Simulation summary

Q: What does HSE12 give for a substitutional lutetium impurity at the yttrium site (15-fold site) in orthorhombic Y5AgZn2 [Fmmm, orthorhombic] (1 out of 20)?
A: The DOS near EF (about ±0.4 eV) is 0.718 states/eV per atom.